Computed values

According to r2SCAN+rVV10//rev-vdW-DF2, SiH3I(ads) → SiH3(ads) + I(ads) on Si-terminated NbSi2(10-12) (remark: not checked against measurements) has an energy of reaction with all species adsorbed separately of -1.55 eV. At the RPBE on rescaled r2SCAN geometries level, a free-standing 0.67 nm thick (110) film of tungsten (W) (Im-3m) (thickness: 3 atomic layers, adsorbate: N (ordered, top side only), coverage: 7 atoms/nm²) (remark: this method missed its lab check on elements' work functions) shows a mean work function φ (upper and lower surfaces) of 5.09 eV. At the LC-ωPBE-D3(BJ)/SMD//B3LYP-D4 level, the aqueous reaction H11N5Si3 (SMILES N[Si]1(N)N[SiH2]N[SiH2]N1) + H3PO4 → Si(NH2)2(OP(O)(OH)2)(NHSiH2NHSiH2NH2) (non-ionized species at 1 mol·L⁻¹ in pure water, solvent not modeled explicitly) (remark: checked against only a few measurements) shows a ΔG_rxn at 25 °C of -71.4 kJ mol⁻¹. According to PBEsol + transition-state theory with r2SCAN vibrations, niobium trialuminide (Al3Nb) (I4/mmm) (stoichiometric composition, Strukturbericht D0_22) (remark: the same calculation in r2SCAN missed its lab check on diffusion in compounds; leaves out a mechanism that could be faster; a lower path may exist) has an Ea(Nb, ∥ c, 300 °C) for net transport, non-tracer of 4.95 eV, a log₁₀ of the c-axis Nb diffusivity for net mass transport (not the tracer diffusivity) in cm²/s at 100 °C of -66.6, a log₁₀ of the c-axis Nb diffusivity for net mass transport (not the tracer diffusivity) in cm²/s at 300 °C of -43.3 and a log₁₀ of the c-axis Nb diffusivity for net mass transport (not the tracer diffusivity) in cm²/s at 400 °C of -36.8. According to transition-state theory on HSE06-D3(BJ)//r2SCAN+rVV10, the reaction [C4H10O2Si]H* + HfCl4 → [C4H10O2Si]HfCl3* + HCl at a full inhibitor layer of butyltrihydroxysilane (bound by Si(nBu)(OH)3 + H* → SiC4H11O2* + H2O; 2.8 per nm²), less one molecule per cell, on amorphous SiO2 film surface with an areal OH density of 4.1/nm² (1.45 nm² supercell, gas pressure 10 Pa) (remark: not checked against measurements; one patch of a glass that a learned potential made; the slab has a lower form; with estimated vibrations) has a log k (base 10, k in s⁻¹) for the surface reaction from the adsorbed state at 250 °C of 5.4. According to LAK on r2SCAN geometries, an In atom (bonded to 6 O; 3.95 Å from the defect) at an O vacancy (charge +2; the missing O was bonded to 3 In and 1 Zn; nearest metals In at 2.1 Å, In at 2.2 Å, Zn at 2.4 Å, In at 2.8 Å and Zn at 3.5 Å) in amorphous In-Ga-Zn-O (In:Ga:Zn = 1:1:2) (remark: such values missed their lab check, which had only other elements; a learned potential made the glass; includes a lasting rearrangement of the glass) has a ¹¹⁵In C_Q of -63 MHz. At the LAK with a full core hole on r2SCAN geometries level, an O atom (neighbours Ga at 1.86 Å (which has 5 O), In at 2.07 Å (5 O), In at 2.17 Å (6 O)) in amorphous oxide of In and Ga in the atomic ratio 3:1 (pristine, quenched model 4, 1 eV broadening, energies calibrated against the measured ZnO peak) (remark: such values missed their lab check; a learned potential made the glass) shows a X-ray absorption onset E_onset at the O K edge (0.25 Mb criterion) of 531.61 eV, an O K-edge absorption centroid position in the 528–548 eV window of 538.71 eV, an energy of the 1st of 4 peaks in the oxygen K-edge X-ray absorption spectrum of 533.9 eV, an O K-edge NEXAFS peak energy (2nd peak out of 4) of 535.2 eV, an energy position of peak 3 of 4 in the O K-edge absorption spectrum of 538.3 eV and a photon energy of the 4th of 4 absorption maxima at the oxygen K edge of 541.7 eV. At the harmonic transition-state theory on RPBE//rev-vdW-DF2 level, *SiClI2 → *SiClI + *I on the Co/Si-terminated CoSi(100) facet shows a log10(kf/s⁻¹) at 200 °C of 10.3, a log10(kf/s⁻¹) at 300 °C of 10.7, a log10(kf/s⁻¹) at 400 °C of 11.0 and a log10 kb (s⁻¹ per site, unit coverages) at 300 °C of 10.9. At the transition-state theory on r2SCAN+rVV10 level, the reaction Cl* + H* → HCl(g) (recombinative desorption) with one atom from each of two neighbouring top atoms that aren't dimerised (GeH-Cl and GeH-H) on H-terminated Ge(001)-(2×1) except at the reaction site (surface supercell of 2.56 nm²) (remark: this method missed its lab check on barriers; a lower path may exist) shows a base-10 logarithm of the barrier-crossing rate constant in s⁻¹ at 300 °C of -3.1, a base-10 logarithm of the barrier-crossing rate constant in s⁻¹ at 400 °C of -0.7 and a base-10 logarithm of the barrier-crossing rate constant in s⁻¹ at 500 °C of 1.1. At the transition-state theory on rev-vdW-DF2//r2SCAN+rVV10 level, the reaction GeH3SiH3(g) → GeH3* + SiH3* (dissociative adsorption) at two neighbouring rebonded atoms at a step's foot (bare Si and bare Si) on Si(001)-(2×1):H surface with SB steps of the rebonded type, bare only at the reaction site (surface supercell of 4.73 nm²) (remark: r2SCAN+rVV10 missed its lab check on barriers) shows a log10(rate/s⁻¹) per free site from the gas at 1 Torr, 400 °C of 4.2, a log10(rate/s⁻¹) per free site from the gas at 1 Torr, 600 °C of 3.6, a log10(rate/s⁻¹) per free site from the gas at 1 Torr, 800 °C of 3.2, a log10(rate/s⁻¹) per free site from the gas at 1 Torr, 1000 °C of 3.0, a log10 of the surface reaction rate constant in s⁻¹, starting from the adsorbed state, at 400 °C of 10.6 and a log10 of the surface reaction rate constant in s⁻¹, starting from the adsorbed state, at 600 °C of 11.0. At the r2SCAN-D4//ωB97X-D3(BJ) level, the gas-phase ion-pair formation e⁻ + Zn(OtBu)2 → Zn(OtBu)⁻ + OtBu⁺ (rearranged) + e⁻ (remark: not checked against measurements) shows a 0 K thermochemical limit for the reaction of 7.86 eV. At the r2SCAN+rVV10 level, the reaction S(g) → S(surface) on clean Ir(111) surface after uptake of 7.9 S atoms/nm² (cell area 0.76 nm²) (remark: this method missed its lab check) shows a mean reaction energy between zero coverage and this coverage of -5.02 eV. At the HSE06 on r2SCAN+rVV10 geometries level, TiO2 in the anatase structure with 1 interstitial Mg accompanying 1 Mg-for-Ti substitution per 16 formula units (stress-free, lowest-energy arrangement identified) (remark: the same calculation in r2SCAN+rVV10 missed its lab check; the rutile cell can't hold a distortion that may lower it; these methods wrongly put other TiO2 phases below rutile) shows an energy relative to rutile of -67.7 meV per formula unit. According to transition-state theory on rev-vdW-DF2//r2SCAN+rVV10, the reaction [C2H3O2]* + Mo(C6H6)2 → [C2H3O2]Mo(C6H6)* + C6H6 at a full inhibitor layer of acetic acid (bound by AcOH → C2H3O2* + ½ H2; 5.6 per nm²), less one molecule per cell, on bare (100) face of TiN (1.78 nm² supercell, gas pressure 10 Pa) (remark: not checked against measurements; from a constrained structure, not a true saddle; with estimated vibrations) has an Arrhenius activation energy for reaction from the adsorbed state (250 °C) of 3.53 eV and a log k (base 10, k in s⁻¹) for the surface reaction from the adsorbed state at 250 °C of -21.3. According to HSE06 on r2SCAN+rVV10 geometries, wurtzite AlN with Be on 8.33% of the cation sites and O on 8.33% of the anion sites (stress-free, one quasi-random Al44Be4N44O4 cell) (remark: this method missed its lab check) has a theoretical band gap Eg (counting any defect levels) of 5.6 eV. According to scalar-relativistic r2SCAN, a pair of neutral Ne and Sb atoms in vacuum (lowest electronic state obtained, classical binary collision, repulsive part of the potential only, energy in the centre-of-mass frame) (remark: not checked against measurements) has a momentum-transfer cross section at 100 eV of 3.46 Å², a momentum-transfer cross section at 300 eV of 2.09 Å², a momentum-transfer cross section at 1000 eV of 1.02 Å² and a momentum-transfer cross section at 3000 eV of 0.478 Å².